{"formula": "bare Cu(111) surface", "case": "surface Cu atom (bonded to 9 Cu, and to Si of the adsorbate; level with the adsorbate-free surface's top heavy atom; Cu-Cu 2.48 to 2.55 Å, Cu-adsorbate Si 2.26 Å) beside reacted Si(nPr)Cl3 (split into C3H7Cl2Si (on Cu) and Cl (on Cu)), at a coverage of 1.14/nm²", "xc": "RPBE ΔSCF on r2SCAN+rVV10 geometries", "remark": "its lab check passed, but had no case like this; other products may be lower", "core-level Cu 2p3/2 binding energy (from the Fermi level, calibrated to one measured line) [eV]": 933.23, "core-level Cu 2p3/2 binding-energy shift (relative to the substrate's own line) [eV]": 0.42}